First-principles data

We ran transition-state theory on RPBE with r²SCAN+rVV10's prefactor on a single Sn adatom at a B step (with a triangular microfacet) of Au(111) (remark: the same calculation in r2SCAN+rVV10 missed its lab check on barriers; only a scale, as the barrier is under 3 kT) and found that its rate per path of hopping on the terrace (25 °C) is 1.6e+11 s⁻¹, its rate per path of hopping on the terrace (100 °C) is 2.6e+11 s⁻¹, its rate per path of hopping on the terrace (250 °C) is 4.5e+11 s⁻¹ and its rate per path of hopping on the terrace (400 °C) is 6.1e+11 s⁻¹.
When a single Cr adatom at a B step (with a triangular microfacet) of Ag(111) is calculated with transition-state theory on r²SCAN+rVV10 (remark: this method missed its lab check on barriers; only a scale, as the barrier is under 3 kT), the rate per path of hopping on the terrace (25 °C) is 3.7e+11 s⁻¹, the rate per path of hopping on the terrace (100 °C) is 4.9e+11 s⁻¹, the rate per path of hopping on the terrace (250 °C) is 6.9e+11 s⁻¹ and the rate per path of hopping on the terrace (400 °C) is 8.3e+11 s⁻¹.